Calculated properties

rock-salt NbC (Fm-3m), r2SCAN structure by r²SCAN+SOC + Boltzmann transport with a constant mean free path (remark: the same calculation in r2SCAN missed its lab check) → 1/(e·abs(mean R_H)) at 295 K 6.83 ×10²² cm⁻³, Hall mobility per nm of mean free path at 295 K 1.28 cm²/(V s)
osmium (P6_3/mmc), free-standing 1.73 nm thick (0001) film, 8 monolayers, 300 K, transport along [1-100] by PBEsol on rescaled r²SCAN geometries (remark: not checked against measurements) → ballistic conductance per unit width for a Fermi level shift of -0.2 eV 27.9 G₀/nm, ballistic conductance per unit width for a Fermi level shift of -0.1 eV 29.2 G₀/nm, ballistic conductance per unit width for a Fermi level shift of +0.1 eV 29.9 G₀/nm, ballistic conductance per unit width for a Fermi level shift of +0.2 eV 30.1 G₀/nm
wurtzite AlN (P63mc), W on Al's site, charge +1, 2 unpaired electrons, no free-carrier scattering, 1e20 defects/cm³ by HSE06 (partly with r²SCAN force constants) + T-matrix and Boltzmann transport (remark: the same calculation in r2SCAN missed its lab check on dopants that give free carriers; leaves out scattering by the defect's spin or reorientation) → mean rate of pure mass-difference scattering of phonons by defects at 2 THz 7.4 ns⁻¹, mean rate of pure mass-difference scattering of phonons by defects at 3 THz 130 ns⁻¹, mean rate of pure mass-difference scattering of phonons by defects at 4 THz 530 ns⁻¹, mean rate of pure mass-difference scattering of phonons by defects at 6 THz 87 ns⁻¹, mean rate of pure mass-difference scattering of phonons by defects at 8 THz 58 ns⁻¹, mean rate of pure mass-difference scattering of phonons by defects at 12 THz 76 ns⁻¹
elementary step CoH(PF3)4* → Co(PF3)4* + H* on CoAl(110) (Al/Co termination, PF3 precoverage 1.9 nm⁻²), supercell area of 1.6 nm² by rev-vdW-DF2 (remark: the program warned about an electronic state) → transition-state Co–H bond length for the bond being broken 2.07 Å, absolute value of the transition-state imaginary frequency, frozen slab 179 1/cm, net Bader charge of the adsorbate at the transition state -0.53 e, zero-point vibrational energy correction to the forward reaction barrier -0.16 eV
a-In–Ga–Zn–O with cation ratio In:Ga:Zn = 2:1:1, Zn atom (bonded to 4 O; 2.45 Å from the defect) at an O vacancy (charge +2; the missing O was bonded to 3 In and 1 Zn; nearest metals In at 2.4 Å, Zn at 2.5 Å, In at 2.6 Å, In at 2.6 Å and In at 3.4 Å) by DFT (r2SCAN) (remark: not checked against measurements; a learned potential made the glass; without the cell's charged background, about 0.2 eV higher per unit of positive charge; with the core hole its sign may differ) → initial-state Zn 1s core-level shift (CLS) from the mean Zn binding energy in the defect-free film 0.42 eV, change in the atom's initial-state Zn 1s binding energy on introducing the defect 0.20 eV
a-In–Ga–Zn–O with cation ratio In:Ga:Zn = 3:2:1, O atom (neighbours Zn at 2.06 Å (which has 5 O), In at 2.15 Å (5 O), In at 2.16 Å (6 O), In at 2.24 Å (6 O); 2.68 Å from the defect) at interstitial H (charge -1; as H on metal; nearest metals In at 1.9 Å, In at 1.9 Å, Zn at 2.7 Å, In at 3.2 Å and In at 3.3 Å) by DFT (r2SCAN) (remark: not checked against measurements; a learned potential made the glass; usually not the lowest form at this charge; without the cell's charged background, about 0.2 eV higher per unit of positive charge; with the core hole its sign may differ) → initial-state O 1s core-level shift (CLS) from the mean O binding energy in the defect-free film -0.65 eV, change in the atom's initial-state O 1s binding energy on introducing the defect -0.49 eV
antipolar orthorhombic (Pbca) HfO2, clamped to the polar phase's (111) plane at +3% biaxial strain, in its own lowest orientation by DFT (LDA) (remark: not checked against measurements) → energy difference from the polar Pca2_1 film, E − E_film(Pca2_1) -3.5 meV per formula unit
ZrCp(NMe2)3 adsorbed on fluorinated α-Al2O3(0001), with 15.3 bridging F per nm², coverage 0.73 per nm², intact by r²SCAN+rVV10 → Q_Bader(adsorbate), net 0.04 e, vacuum level shift upon adsorption 0.00 eV
XeF2 at the β-Si3N4(0001) surface with F and NH densities of 6.0 and 6.0 per nm², molecular adsorbate, areal density 0.67 nm⁻² by ωB97M-V//r²SCAN+rVV10 (remark: not checked against measurements; at best metastable, as a reacted form is lower in r2SCAN+rVV10) → energy of adsorption, negative when adsorption is favorable -0.45 eV
bare C54-TiSi2(001), reaction Ru(chd)(CO)3 → Ru(chd)(CO)2* + CO* (with further changes of bonds; Ru(chd)(CO)3 = tricarbonyl(1,3-cyclohexadiene)ruthenium), 1.57 nm² cell by RPBE//r²SCAN+rVV10 (remark: r2SCAN+rVV10 missed its lab check on barriers; includes a rearrangement of the surface; other bonds change too; the adsorbed molecule has a nearly broken bond; the slab has a lower form) → activation energy E_a referenced to the adsorbed state 0.92 eV
a-In–Ga–Zn–O with cation ratio In:Ga:Zn = 1:3:2, Zn atom (bonded to 4 O at 1.91 to 2.11 Å), no defects, quench #4 by DFT (r2SCAN) (remark: such values missed their lab check; a learned potential made the glass) → C_Q (e²qQ/h) of ⁶⁷Zn 23.4 MHz, quadrupolar asymmetry parameter η_Q 0.62
ZB indium(III) phosphide, tellurium on the phosphorus site, q = +1 by DFT (r2SCAN) → diagonal element of the isotropic on-site force-constant matrix of Te 7.5 eV/Å²
gaseous Ru(CO)3, name: tricarbonylruthenium by ωB97X-D3(BJ) → energy of zero-point vibrations 0.671 eV, lowest harmonic wavenumber ν̃_min 51 1/cm, highest harmonic frequency 2180 1/cm
gaseous InMe2(OH2), name: aquadimethylindium by binary-encounter-Bethe (BEB) theory on Hartree-Fock orbitals with an ωB97M-V threshold (remark: not checked against measurements) → Maxwellian electron-impact ionization rate coefficient at T_e = 2 eV 1.1e-15 m³/s, Maxwellian electron-impact ionization rate coefficient at T_e = 3 eV 5.4e-15 m³/s, Maxwellian electron-impact ionization rate coefficient at T_e = 5 eV 2.4e-14 m³/s, Maxwellian electron-impact ionization rate coefficient at T_e = 10 eV 1e-13 m³/s
F-covered Cu(111) at a coverage of 27.3 F atoms/nm², starting from the clean surface, reaction 1/2 F2(g) → F(surface), 0.66 nm² supercell by rev-vdW-DF2//r²SCAN+rVV10 (remark: r2SCAN+rVV10 missed its lab check; a rebuilt layer, which a real surface needn't reach; its electronic state is in doubt) → average ΔE of reaction over the coverage range from zero to the present coverage -2.46 eV, coverage-averaged reaction energy, 18.2 nm⁻² → this coverage -2.36 eV
SiH3 on Mo(321) by rev-vdW-DF2 → minimum adsorbate–surface Si–Mo distance 2.53 Å, minimum adsorbate–surface H–Mo distance 1.86 Å, longest Si–H bond in the adsorbed species 1.70 Å
amorphous SiO_x (x = 1.75) in a supercell of composition Si40O70, one Ar atom, energetically preferred site in one glass model, centered 3.17 Å from the nearest atom of the unperturbed network, closest approach Ar–O at 3.24 Å by r²SCAN+rVV10 (remark: not checked against measurements; the glass is a bond-switching model) → energy of solution from the gas phase (negative if energetically favourable) -0.27 eV, ZPE term in the dissolution energy 0.01 eV
Zn-site-doped InGaZnO4 (R3m, Hf/(Hf + Zn) = 6.25 at.%, N_Hf = 7.7×10²⁰ cm⁻³), Ga/Zn layer-ordered crystal, periodic neutral dopants, pristine r2SCAN cell, no SOC by DFT (r2SCAN) (remark: not checked against measurements) → Fermi energy measured from the bottom of the conduction band 1.403 eV
a-In–Ga–Zn–O with cation ratio In:Ga:Zn = 2:2:1, O atom (of a hydroxyl; neighbours Ga at 1.96 Å (which has 5 O), In at 2.37 Å (5 O), In at 2.40 Å (6 O); H at 0.976 Å; 0.98 Å from the defect) at interstitial H (charge +1; as a hydroxyl; nearest metals Ga at 2.4 Å, In at 2.6 Å, In at 2.7 Å, In at 3.0 Å and Ga at 3.3 Å) by r²SCAN ΔSCF (remark: a learned potential made the glass; includes a lasting rearrangement of the glass; without the cell's charged background, about 0.2 eV higher per unit of positive charge) → ΔE_B(O 1s) with respect to the pristine-film O average 1.81 eV
Lu4Rh7Ge6 (Im-3m), r2SCAN structure by r²SCAN + Boltzmann transport with a constant mean free path (remark: not checked against measurements) → transverse orbital magnetoresistance ratio averaged over three axes for field times mean free path of 100 T nm 2.7 %, transverse orbital magnetoresistance ratio averaged over three axes for field times mean free path of 1000 T nm 60 %, longitudinal Lorentz-force magnetoresistance Δρ/ρ_0 (three-axis mean, B × mean free path = 100 T nm) 1.3 %, longitudinal Lorentz-force magnetoresistance Δρ/ρ_0 (three-axis mean, B × mean free path = 1000 T nm) 19 %
a-In–Ga–Zn–O with cation ratio In:Ga:Zn = 3:1:1, In atom (bonded to 5 O at 2.06 to 2.34 Å), no defects, quench #4 by DFT (r2SCAN) (remark: such values missed their lab check, which had only other elements; a learned potential made the glass) → nuclear quadrupole interaction constant C_Q(¹¹⁵In) 200 MHz, quadrupolar asymmetry parameter η_Q 0.73
an O vacancy holding two H in amorphous In-Ga-Zn oxide (In:Ga:Zn = 1:3:6), mean over sites by HSE06 (relaxed in HSE06) (remark: a learned potential made the glass; not checked against measurements; a larger cell would probably lower r2SCAN's barrier at some sites) → lowest single-step barrier for H2 formation from two metal-bound H atoms in charge state 0 1.35 eV
isolated system of one neutral sulfur atom and one neutral krypton atom, lowest potential curve found, separated-atom asymptote set to zero by scalar-relativistic r²SCAN (remark: not checked against measurements) → interaction energy ΔE_int at 0.2 Å 10713.3 eV, interaction energy ΔE_int at 0.25 Å 6581.4 eV, interaction energy ΔE_int at 0.3 Å 4278.7 eV, interaction energy ΔE_int at 0.35 Å 2937.0 eV, interaction energy ΔE_int at 0.4 Å 2113.4 eV, interaction energy ΔE_int at 0.45 Å 1564.7 eV
oxygen vacancy in TiN(001)/m-ZrO2(010)/TiN(001) stack (+5.5 O/nm²), 4.6 angstrom from the electrode's outer atomic plane at interface no. 1, inside monoclinic ZrO2, bonding partners 3 Zr, 9.2×10¹³ per square centimetre by DFT (r2SCAN) (remark: one site in one model) → charge state q(E_F = E_F,electrode) 2 e, defect-to-electrode electron transfer (Bader charge analysis) 0.89, shortest Zr-Zr distance across the vacancy 3.59 Å
Co substituting for Al at the coincidence interface of CoAl(110) with Si-terminated 3C-SiC(111), one antisite atom per 0.90 nm², matched at 8:11 surface cells, rotated by 12.4°, SiC strained by 3.1% and -3.3% by RPBE (remark: not checked against measurements; an idealized interface, with no sites tried inside the SiC; the host has moments that may be an artifact; the interface was relaxed in a higher electronic state) → segregation energy at the most stable site, relative to a substitutional site in bulk CoAl (negative = favorable segregation) -0.70 eV
elemental silver (Fm-3m), fully relaxed (110)[1-10] shear deformation by DFT (r2SCAN) → stiffness of the softest long-wavelength acoustic mode at a shear strain of 12.2% 6.4 GPa
gas-phase dissociative electron attachment e⁻ + GaH2(SMe) → GaH2⁻ + SMe by r²SCAN-D4//ωB97X-D3(BJ) (remark: not checked against measurements) → minimum energy thermochemically required for the reaction at 0 K 2.36 eV
substitution step from [NbO(OH)4(H2O)]⁻ to [NbO(C2H3O2)(OH)3(H2O)]⁻ in water (C2H4O2 consumed, H2O released), ligand, in any protonation state: acetate by ωB97M-V/C-PCM//B3LYP-D4 with no outer waters (remark: not checked against measurements, and ωB97M-V/SMD's mean absolute error on binding constants is 8.1 log units) → log_10 K (25 °C) 5.8
gas-phase dissociative ionization e⁻ + MgH(iPr) → MgH⁺ + iPr + 2 e⁻ by B2GP-PLYP-D3(BJ)//ωB97X-D3(BJ) (remark: not checked against measurements) → minimum energy thermochemically required for the reaction at 0 K 9.09 eV
gas-phase dissociative ionization e⁻ + AcOtBu → tBu⁺ + OAc + 2 e⁻, parent molecule: tert-butyl acetate by r²SCAN-D4//ωB97X-D3(BJ) → minimum energy thermochemically required for the reaction at 0 K 9.95 eV
isolated system of one neutral strontium atom and one neutral lutetium atom, lowest potential curve found, separated-atom asymptote set to zero by scalar-relativistic MP2 (remark: not checked against measurements) → interaction energy ΔE_int at 0.45 Å 4422.3 eV, interaction energy ΔE_int at 0.6 Å 1653.6 eV, interaction energy ΔE_int at 0.7 Å 928.3 eV, interaction energy ΔE_int at 0.8 Å 556.5 eV, interaction energy ΔE_int at 0.9 Å 345.3 eV, interaction energy ΔE_int at 1 Å 218.3 eV
(Zn, Ti)-codoped w-AlN with Zn on 16.7% and Ti on 16.7% of cation sites, (0001) film, -1% biaxial strain, one Al32Zn8Ti8N48 SQS by DFT (r2SCAN) (remark: the same calculation in r2SCAN+rVV10 missed its lab check) → high-frequency relative permittivity ε_∞ perpendicular to c 5.26, out-of-plane optical dielectric constant (parallel to c) 5.55